Simulation summary

With r²SCAN+rVV10, we obtain for Na<sub>2</sub>Te<sub>3</sub> (Immm, orthorhombic) a cell volume per atom of 30.4 A^3/atom.

With r²SCAN+rVV10, we obtain for Tl<sub>2</sub>Se<sub>2</sub>Br (I4/mmm, tetragonal) a cell volume per atom of 28.8 A^3/atom.